Simulation summary

With HSE06 hybrid DFT, we obtain for the (110) surface of Ti2Ni (I4/mmm) (12.6 Å film) a work function Φ of 3.9 eV.
With GAM, we obtain for a (110)-oriented surface of post-perovskite CaIrO3 (9.0 Å film) a work function Φ of 4.8 eV.
With PET-OMat-S (machine-learned potential), we obtain for Be incorporated on the Pd sublattice (site 2 of 2) in TiAl3-type Pd3In (No. 139) (1 in 24) a substitution energy E_sub of 0.6 eV.
With AM05, we obtain for As incorporated on the O sublattice in ZnAlNO (No. 26) (1 in 8) (remark: doubtful: the moment doesn't fit the electron count, so bands are partly filled on this k-mesh) a total spin magnetic moment of the cell of 0.900 μB and a maximum spin magnetic moment on a single atom of 0.404 μB.
Calculations on a (110)-oriented surface of Ti4AgZn (No. 123) (8.3 Å film) with BEEF-vdW yield a calculated band gap E_g of 0.0 eV.
Calculations on I incorporated on the Se sublattice (site 2 of 4) in 4Hc-TaSe2 (No. 186) (1 in 24) with HISS yield a density of states within about 0.4 eV of the Fermi energy of 0.522 states/eV per atom.
Calculations on Zr3Pt2PdZn3 (No. 189) with SOGGA (remark: doubtful: it includes the strain energy of another functional's geometry) yield a ΔH_f of -0.7 eV per atom.
With PET-MAD-S 1.6 (machine-learned potential), we obtain for Ta3TiV4Si4 (No. 107) an isotropic shear modulus μ (Hill approximation) of 59.39 GPa, a Young's modulus (Voigt–Reuss–Hill average) of 160.2 GPa, a highest Gamma-point phonon wavenumber of the calculated cell of 429.7 1/cm, an energy of mixing ΔE_mix (reference states: TaVSi and TiVSi, both in space group P4/nmm) of -4.394 meV per atom, a VRH Poisson's ratio of 0.349 and a polycrystalline longitudinal sound velocity of 5.428 km s⁻¹.